First-principles data

According to LDA, MoCrGaC in P$\bar{3}$m1 (remark: doubtful: it includes the strain energy of another functional's geometry) has a ΔH$_{f}$ of -0.15 eV atom⁻¹. According to r²SCAN, ScPtCuIn in F-43m has a ΔH$_{f}$ of -0.72 eV atom⁻¹. At the r²SCAN level, Hg$_{2}$Cd$_{3}$Te$_{5}$ in R3m shows a ΔH$_{f}$ of -0.41 eV atom⁻¹. According to PET-OMat-S (machine-learned potential), GaAl$_{3}$BN$_{5}$ in Cm has a ΔH$_{f}$ of -1.06 eV atom⁻¹. At the r²SCAN level, Nb$_{2}$WO$_{8}$ in Cm (remark: doubtful: it includes the strain energy of another functional's geometry) shows a ΔH$_{f}$ of -2.67 eV atom⁻¹. According to PBEsol, Ti$_{4}$Mn$_{3}$Fe in I4/mmm (I4/mmm configuration, 42% heteroatomic pairs) has a ΔH$_{f}$ of -0.34 eV atom⁻¹. According to PBEsol, Ag$_{4}$Hg$_{2}$Sn$_{2}$SOTe$_{6}$ in Cm has a ΔH$_{f}$ of -0.15 eV atom⁻¹. According to PBEsol, SrCdH$_{4}$F$_{8}$ in F222 has a ΔH$_{f}$ of -2.28 eV atom⁻¹. According to TM, LiNbPt2 in P4/mmm has a ΔH$_{f}$ of -0.57 eV atom⁻¹. At the PBEsol level, CoIrAg$_{14}$ in Cmmm shows a ΔH$_{f}$ of 0.19 eV atom⁻¹. At the r²SCAN level, ScInAl2O6 in P-3m1 shows a ΔH$_{f}$ of -3.10 eV atom⁻¹. At the PBEsol level, UCo2P2 in P4/nmm shows a ΔH$_{f}$ of -0.89 eV atom⁻¹. According to PBEsol+D3, In$_{2}$Ga$_{2}$GeO$_{8}$ in C2/m (remark: doubtful: it includes the strain energy of another functional's geometry) has a ΔH$_{f}$ of -1.85 eV atom⁻¹. At the r2SCAN+rVV10 level, Mo$_{2}$Ru$_{7}$Co$_{3}$ in Pm (remark: doubtful: it includes the strain energy of another functional's geometry) shows a ΔH$_{f}$ of 0.09 eV atom⁻¹. According to rev-vdW-DF2, W2SSeTe2 in P3m1 has a ΔH$_{f}$ of -0.35 eV atom⁻¹. According to SevenNet-l3i5 (machine-learned potential), LuGaO$_{3}$ in P6$_{3}$/mmc has a ΔH$_{f}$ of -2.78 eV atom⁻¹. According to r2SCAN+rVV10, Ta2Pt2Se5Te3 in P3m1 has a ΔH$_{f}$ of -0.50 eV atom⁻¹. At the PBEsol level, W$_{2}$RuCo$_{3}$ in R$\bar{3}$m shows a ΔH$_{f}$ of 0.06 eV atom⁻¹. At the HSE06 level, eta-AuSn$_{4}$ in Ccce shows a ΔH$_{f}$ of 0.00 eV atom⁻¹. Experimentally, AuSn4 (η, Aea2) has a formation enthalpy of -38.7 kJ/mol (273 K). At the PBEsol level, Zr$_{5}$C$_{4}$O in R$\bar{3}$m shows a ΔH$_{f}$ of -1.32 eV atom⁻¹. At the r2SCAN-L level, Sr2Zn3Al5 in P-4m2 shows a ΔH$_{f}$ of -0.29 eV atom⁻¹. According to PBEsol, Pd$_{4}$Ge in P4/nbm has a ΔH$_{f}$ of -0.30 eV atom⁻¹. According to r²SCAN, Ca$_{2}$MgO$_{2}$I$_{2}$ in C2/m has a ΔH$_{f}$ of -2.49 eV atom⁻¹. At the PET-OMat-S (machine-learned potential) level, La$_{2}$NiLiSi$_{4}$ in Amm2 shows a ΔH$_{f}$ of -0.68 eV atom⁻¹.